La<sub>2</sub>MgPt<sub>4</sub>Sn<sub>3</sub> (P-4m2, #115); r2SCAN; ε<sub>2</sub>^inter(3 eV): 8.6; ε<sub>2</sub>^inter(5 eV): 7.5